We ran r²SCAN+rVV10 on As1 Ga1 O4 (C222_1, #20) and found that its electrons' distance to the next band at their edge is 2.80 eV, its holes' least distance to the next band, among the states near their edge is 0.00 eV, its hole mass in the lightest direction is 3.47 mₑ, its hole mass in the heaviest direction is 9.21 mₑ, its distance from the holes' edge to the other spin's is 0.00 eV and its holes' distance to the next band at their edge is 0.38 eV. When B3 In2 O9 Tl1 (P-3c1, #165) is calculated with r²SCAN+rVV10, the electrons' distance to the next band at their edge is 0.32 eV, the holes' least distance to the next band, among the states near their edge is 0.00 eV, the hole mass in the lightest direction is 1.65 mₑ, the hole mass in the heaviest direction is 5.81 mₑ, the distance from the holes' edge to the other spin's is 0.00 eV and the holes' distance to the next band at their edge is 0.11 eV.